Computed values

Q: What does r²SCAN give for Si substituting for Sb in SnSb3 (R-3m) (1 in 24)?
A: The substitution energy E_sub is 0.92 eV.

Task: estimate the HSE12s result for tin-site tellurium in stannite CdCu2S4Sn (No. 121) (site fraction 1/4).
Answer: computed largest eigenvalue gap in the neighborhood of the Fermi level 1.191 eV and computed occupied-unoccupied gap 1.191 eV
In the lab, undoped CdCu2S4Sn (I-42m) shows an optical gap of 1.37 eV.

Task: estimate the HSE06 result for the (11-20) facet of barium osmium cobalt oxide BaOsCoO6 (No. 149) (film 5.1 angstroms in thickness).
Answer: E_surf 0.27 J/m^2

Q: What does BEEF-vdW give for the (11-20) surface of CoPt (R3m) (4.0 Å film) (remark: doubtful: it includes the strain energy of another functional's geometry)?
A: The E_surf is 1.98 J/m^2.

Q: What does r²SCAN give for the CN2Ti3 (100) surface (No. 129) (film 7.5 angstroms in thickness)?
A: The E_surf is 3.27 J/m^2.

Task: estimate the r2SCAN+rVV10 result for the (11-20) facet of calcium nickel silicide CaNiSi2 (No. 194) (film 7.7 angstroms in thickness).
Answer: density of electronic states g(E) within roughly 0.2 eV on either side of the Fermi level 0.390 states/eV per atom

Q: What does PBEsol give for aluminum-site gallium in W-Fe-Al compound WFe2Al (No. 123) (site fraction 1/8)?
A: The density of electronic states g(E) within roughly 0.4 eV on either side of the Fermi level is 0.889 states/eV per atom, the spin polarization P close to the Fermi level is 33.48 %, the total spin moment m_s of the cell is 6.659 Bohr magnetons and the max. atomic spin moment m_s is 0.439 Bohr magnetons.

Task: estimate the r²SCAN result for LiUO3 (R3c).
Answer: max. atomic spin moment m_s 1.095 Bohr magnetons